ordered Hf0.75Ti0.25Se2 [#10] / rVV10 / density of states N(E) averaged over approximately EF ± 0.4 eV: 0.209 states/eV per atom
Cd1 Cu2 S2 Si1 Te2 [#42], (110) facet, 8.6 Å thick / r²SCAN / electron affinity χ: 4.83 eV
Ba2Pt3AuGa4 [P-4m2], Pd substituting for Pt (4-fold site), 1 in 12 / GGA-PBEsol / density of states N(E) averaged over approximately EF ± 0.4 eV: 0.548 states/eV per atom
Ag4 O4 S1 Te1 [#198] / r2SCAN+rVV10 / heat of formation: -0.78 eV atom⁻¹
As1 Ga4 N2 Sb1 [#115], Ga_Sb×, vs. pure elements, 32 atoms/cell / HSE (remark: doubtful: it includes the strain energy of another functional's geometry) / ΔEf: -0.48 eV
Ir1 Ni1 [#141], (100) facet, 3.6 Å thick / r²SCAN / surface energy per unit area: 2.71 J/m^2
Au1 Cs1 Te2 Zn1 [#67], Hg_Au, 25% Hg substitution / AK13 / calculated gap between the highest occupied and lowest unoccupied levels: 0.000 eV
PbSnSTe [Cm] / GGA-PBEsol (remark: without LO-TO splitting) / highest optical phonon frequency at Γ: 198 cm-1
Au1 Ba2 Mg1, thin (110)-oriented layer, roughly 8 angstroms thick, using the ordered phase's crystallographic axes, outermost gold atoms replaced by copper / HSE03 / density of states N(E) averaged over approximately EF ± 0.2 eV: 1.032 states/eV per atom
BaSrAg2Sb2Se6 [Pm] / GGA-PBEsol / heat of formation: -0.81 eV atom⁻¹
As1 Cd1 H1 K2 [#11], Ga_Cd, site fraction 1/8 / GGA-PBEsol / substitution energy E_sub: 0.53 eV
Au1 Ge3 Sr2 [#69], Vac_Sr× (next to 4 Au and 8 Ge), supercell of 24 atoms / GGA-PBEsol / density of states N(E) averaged over approximately EF ± 0.4 eV: 0.330 states/eV per atom
ordered In0.25Al0.75P0.75As0.25 [#8], (010) facet, 4.0 Å thick / HSE / ⟨dNN⟩: 2.332 Å / film thickness measured between the outermost atomic centers: 2.462 Å / shortest interatomic distance: 2.284 Å
V5CrC4 [Cm] / r²SCAN / average distance d_avg from Cr to the 4 nearest atoms: 2.108 Å / average distance d_avg from V to the 4 nearest atoms: 2.069 Å
Re1 S1 Se1 [#119], Vac_Re×, supercell of 24 atoms / HSE / calculated gap between the highest occupied and lowest unoccupied levels: 0.000 eV
Co7 Rh3 [#38], (110) facet, 7.8 Å thick / r²SCAN / density of states N(E) averaged over approximately EF ± 0.2 eV: 0.762 states/eV per atom / spin polarization near the Fermi level: -60.91 % / maximum atom-resolved spin moment: 2.206 μ_B
Al9 Co4 Ni2 [#146] / PET-OMat-S (machine-learned potential) / arithmetic mean of the Voigt and Reuss shear moduli: 75.55 GPa / Hill-averaged Young's modulus: 190.8 GPa / maximum zone-centre phonon frequency ω_max of the modelled cell: 392.9 cm-1 / mixing energy relative to Co2Al3 and Ni2Al3 in the P-3m1 structure: -4.123 meV atom⁻¹ / Poisson's ratio (Voigt–Reuss–Hill average): 0.263 / aggregate compressional wave velocity VP: 6.986 km s⁻¹
SrS, (001) film, about 15 Å thick, with Zn for the outermost Sr / GGA-PBEsol / calculated electronic band gap: 0.28 eV
Ca1 H1 P1 Zn1 [#186] / GGA-PBEsol / second-order elastic constant C13: 30.67 GPa / second-order elastic constant C33: 112.4 GPa / second-order elastic constant C44: 49.25 GPa / Poisson's ratio (Voigt–Reuss–Hill average): 0.197 / aggregate compressional wave velocity VP: 6.131 km s⁻¹ / transverse wave speed cT in a polycrystalline solid: 3.765 km s⁻¹
Au3InSb2 [I4/mmm], (110) surface, 5.6 Å film / vdW-DF / density of states N(E) averaged over approximately EF ± 0.2 eV: 0.577 states/eV per atom
K2 Pb1 S1 Se1 [#11], (010) facet, 8.6 Å thick / PET-OMat-S (machine-learned potential) / surface energy per unit area: 0.13 J/m^2
Rh3 Sn4 [#166], (11-20) facet, 10.2 Å thick / r2SCAN+rVV10 / density of states N(E) averaged over approximately EF ± 0.2 eV: 0.541 states/eV per atom
Ba1 Ir1 P1 [#198], C_P, site fraction 1/16 / GGA-PBEsol / substitution energy E_sub: 3.44 eV
Zr2TaRh [P4/mmm], (110) surface, 4.6 Å film / HSE / density of states N(E) averaged over approximately EF ± 0.2 eV: 0.820 states/eV per atom
Ge5 Si7 [#115], Vac_Si× (site 3 of 4), Ge-rich limit, 48-atom supercell / PET-MAD-S 1.6 (machine-learned potential) / ΔEf: 3.43 eV
Cl6 Cs2 Li1 Rh1 [#164], Li_Cl×, vs. pure elements, 30 atoms/cell / r²SCAN / ΔEf: 1.62 eV
As1 Cl1 Se1 [#186], 2D sheet, 3 layers thick / LDA (remark: doubtful) / E_vac − E_VBM: 6.75 eV
Ac1 At3, thin (0001)-oriented layer, around 12 angstroms thick, outermost astatine swapped out for chlorine / r²SCAN / electron affinity χ: 2.60 eV
Cr3 K1 O8 [#2], Vac_O× (site 1 of 3), supercell of 36 atoms / PBEsol+U / calculated maximum bandgap in the neighbourhood of the Fermi energy: 0.666 eV / calculated gap between the highest occupied and lowest unoccupied levels: 0.666 eV
Cu2 In1 Pt3 [#65], (010) facet, 18.1 Å thick / rev-vdW-DF2 / calculated electronic band gap: 0.00 eV
As2 B5 N2 P1 [#8], Vac_B× (site 4 of 5), supercell of 30 atoms / HSE / calculated maximum bandgap in the neighbourhood of the Fermi energy: 0.614 eV / calculated gap between the highest occupied and lowest unoccupied levels: 0.000 eV
Au1 Ca8 Pt5 [#82] / r²SCAN / length of lattice vector a: 8.780 Å / c-axis lattice parameter: 8.762 Å